{"formula": "Ag3Sn", "sg": "I4/mmm, No. 139", "case": "neutral Ag vacancy (site 1 of 2), 32-atom cell, Ag-rich", "xc": "MACE-MPA-0 (machine-learned potential)", "energy of formation [eV]": 0.4}
{"formula": "CaCu6O8", "sg": "Fm-3m, No. 225", "case": "Li incorporated on the Cu sublattice, 1 in 24", "xc": "r2SCAN meta-GGA", "length of lattice vector a [Å]": 9.149, "average of the 4 shortest interatomic distances from the doping site [Å]": 2.033, "volume change per atom [%]": 0.021}
{"formula": "Pb3O4", "sg": "Pbam, No. 55", "case": "Ru incorporated on the Pb sublattice (site 2 of 2), 1 in 12", "xc": "optB88-vdW", "energy of substitution [eV]": 2.0}
{"formula": "Zr2TaSi2", "sg": "P4/mbm, No. 127", "xc": "r2SCAN meta-GGA", "formation enthalpy [eV atom⁻¹]": -0.9}
{"formula": "ordered Mg0.5Zn0.5Te", "sg": "Pnma, No. 62", "case": "neutral Te vacancy (next to 1 Mg and 3 Zn), 32-atom cell", "xc": "sX-LDA", "calculated largest energy gap near the Fermi level [eV]": 1.800, "calculated E_LUMO − E_HOMO [eV]": 1.800}
{"formula": "SrZnO2", "sg": "P3121, No. 152", "xc": "MACE-MPA-0+D3(BJ) (machine-learned potential)", "remark": "without LO-TO splitting", "highest phonon wavenumber at q = 0 (without LO–TO splitting) [1/cm]": 586}
{"formula": "HfTi5Ga6", "sg": "Immm", "case": "neutral Ti-on-Ga antisite (next to 4 Ga, 1 Hf and 7 Ti), 36-atom cell", "xc": "HSE12", "electronic DOS in a window of about ±0.4 eV centered on the Fermi energy [states/eV per atom]": 0.491}
{"formula": "FrRb2TaTe4", "sg": "I-42m, No. 121", "xc": "DFT (PBEsol)", "electron effective mass m* [m_0]": 0.76}
{"formula": "Ag5CuAl4", "sg": "Pm, No. 6", "case": "Au incorporated on the Ag sublattice (site 4 of 5), 1 in 20", "xc": "DFT-LDA", "remark": "doubtful: it includes the strain energy of another functional's geometry", "energy of substitution [eV]": -0.5}
{"formula": "Zn3GaO4", "sg": "I-42m, No. 121", "case": "Co incorporated on the Ga sublattice, 1 in 4", "xc": "r2SCAN+rVV10", "electronic DOS in a window of about ±0.4 eV centered on the Fermi energy [states/eV per atom]": 0.116, "spin polarization near E_F [%]": -27.91, "total spin moment m_s of the cell [μB]": 2.904, "largest local magnetic moment (spin contribution) [μB]": 2.473}
{"formula": "CaBe2Ge2-type ThCo2P2", "case": "(100) facet, 8.0 Å film", "xc": "DFT-LDA", "electronic DOS in a window of about ±0.2 eV centered on the Fermi energy [states/eV per atom]": 0.751, "largest local magnetic moment (spin contribution) [μB]": 0.000}
{"formula": "AgZn2MnS4", "sg": "I-42m, No. 121", "xc": "r2SCAN meta-GGA", "electronic DOS in a window of about ±0.4 eV centered on the Fermi energy [states/eV per atom]": 0.285, "spin polarization near E_F [%]": 95.63, "largest local magnetic moment (spin contribution) [μB]": 3.975}